Computed values

With DFT-r2SCAN, we obtain for the (10-11) surface of Pt2AuSn4 [R-3m] (11.3 Å film) (remark: doubtful) a workfunction of 4.43 eV.
With AFQMC, we obtain for rock-salt PbS a crystal binding energy relative to isolated atoms of 3.761 eV atom⁻¹. When PbS (Fm-3m) is measured, the cohesive energy is 574.2 kJ/mol (298 K).
With r2SCAN+D3(BJ), we obtain for a neutral selenium-on-antimony antisite (Se_Sb) (site 3 of 3) in InSb3SeTe5 [R3m, No. 160] (40 atoms/cell) an average outward displacement of the defect's nearest neighbors of 0.051 angstrom and a maximum displacement of a host atom from its unrelaxed position of 0.292 angstrom.
With DFT-PBEsol, we obtain for ZrNiCuAl intermetallic [F-43m, No. 216] an elastic tensor component C44 of 62.77 GPa, a Poisson's ratio (Voigt–Reuss–Hill average) of 0.350, a polycrystalline longitudinal sound velocity of 5.655 km s⁻¹, a polycrystalline transverse sound velocity of 2.718 km s⁻¹ and a θD^el of 375.2 K.
With HSE12, we obtain for the (110) surface plane of WCr intermetallic [Pm-3m, No. 221] (8.5 Å thick film) a theoretical E_gap of 0.00 eV.
With SCAN+rVV10, we obtain for Mn2GaGe [I4mm] a magnetic moment of 1.72 μB/atom.
With DFT-PBEsol, we obtain for WRh4Pt4 [I4/mmm] (remark: without LO-TO splitting) a maximum zone-center phonon frequency (no LO-TO splitting) of 214 cm-1.
Calculations on TiNbAl2 intermetallic [P4/mmm, No. 123] with DFT-r2SCAN yield a mean atomic volume of 16.4 Å³/atom.
With optB86b-vdW, we obtain for the (110) surface plane of Nb3In intermetallic [P4/mmm, No. 123] (4.8 Å thick film) a density of states within about 0.2 eV of the Fermi energy of 1.365 states/eV per atom.
With r2SCAN+rVV10, we obtain for Mg4NiCu intermetallic [P4/mcc, No. 124] an enthalpy of formation of -0.09 eV atom⁻¹.
Calculations on Mg2InPN4 [Pmn21, No. 31] with PET-OMat-S (machine-learned potential) yield an enthalpy of formation of -0.73 eV atom⁻¹.
With MACE-MPA-0 (machine-learned potential), we obtain for aluminum-site mercury (Hg_Al) in ZrAgAl intermetallic [P63/mmc, No. 194] (substitution level 1/12) an energy of substitution of 0.66 eV.
Calculations on PbCdSn2Se2S2 [C2/m, No. 12] with LDA (VWN) (remark: doubtful: the gap is so narrow that the bands may be inverted) yield a mh* (harmonic average over directions) of 0.227 m0.
With DFT-r2SCAN, we obtain for Ti2CrGa2 intermetallic [P4/mbm, No. 127] a magnetic moment of 0.42 μB/atom.
Calculations on Hf4NbC2N3 [Cm, No. 8] with DFT-r2SCAN yield a lattice parameter a of 10.19 angstrom, a lattice parameter b of 4.536 angstrom and a lattice parameter c of 7.196 angstrom.
Calculations on ordered MgIn1.5Ga0.5O4 [R-3m, No. 166] with DSH yield a theoretical widest band gap in the vicinity of the Fermi level of 5.067 eV and a theoretical E_gap (HOMO-LUMO) of 5.067 eV.